PBE gives As4GaIn3 (P-43m) (remark: doubtful: the k-mesh, or the interpolation on it, may be too coarse) a shear modulus (Hill average) of 20.86 GPa, a Young's modulus (Hill average) of 55.07 GPa, an elastic constant C11 of 71.10 GPa, an elastic constant C12 of 41.01 GPa, an elastic constant C44 of 25.96 GPa and a Poisson's ratio (Hill average) of 0.320.

SevenNet-0 (machine-learned potential) predicts that Zn2Ga3AlO8 (R-3m) has a shear modulus (Hill average) of 69.42 GPa, a Young's modulus (Hill average) of 183.2 GPa, an elastic constant C11 of 285.3 GPa, an elastic constant C12 of 126.5 GPa, an elastic constant C13 of 101.1 GPa and an elastic constant C33 of 295.2 GPa.